Calculated properties

hybrid DFT (HSE06) gives the oxygen vacancy in HfO2 [Pca21] (in its lowest form at each charge) (remark: the supercell may bias an open shell's anisotropy; its two charges lie on unlike sites or axes; a charge isn't stable at this strain; not checked against measurements) a CTL (+2/+1) referenced to the valence band edge, +2% in-plane biaxial strain on (001) of 3.959 eV.
hybrid DFT (HSE06) predicts that the vacancy–magnesium complex (V_{N}–Mg_{Si}) in β-Si3N4 (in its lowest form at each charge) (remark: it may have changed its form; not checked against measurements) has a CTL (+1/-1) referenced to the valence band edge, +2% in-plane biaxial strain on (001) of 1.657 eV.
hybrid DFT (HSE06) gives lithium on the zirconium site in monoclinic ZrO2 (in its lowest form at each charge) (remark: a doubtful state; the supercell may bias an open shell's anisotropy; a charge isn't stable at this strain; not checked against measurements) a CTL (0/-1) referenced to the valence band edge, +2% in-plane biaxial strain on (001) of 1.612 eV.
hybrid DFT (HSE06) predicts that C on O's site next to Si on Hf's site in HfZrO4 [Pc] (an ordered alloy, in its lowest form at each charge) (remark: the supercell may bias an open shell's anisotropy; its two charges lie on unlike sites or axes; it may have changed its form; a charge isn't stable at this strain; not checked against measurements) has a CTL (+2/+1) referenced to the valence band edge, +2% in-plane biaxial strain on (001) of 3.453 eV.